DFT results

* wurtzite zinc sulphide (space group #186), Ta-on-Zn substitution, 1/18 substitution: PBEsol substitution energy 3.5 eV
* ordered AgTe1.5S0.5 (space group #9), (010) face, 12.0 Å thick film: BEEF-vdW (remark: doubtful: it includes the strain energy of another functional's geometry) surface energy 0.2 J/m²